Crystal; Case; Theory; Remark; Transition-state energy relative to the gas-phase reactant [eV]
the reaction CH3OH* → CH3O* + H* on Mo(110) precovered with 2.7 CH2CHCH2 per nm²; 1.12 nm² cell; optB88-vdW//rev-vdW-DF2; "the same calculation in rev-vdW-DF2 missed its lab check on clean surfaces' barriers; any barrier to entering the layer is left out"; -0.40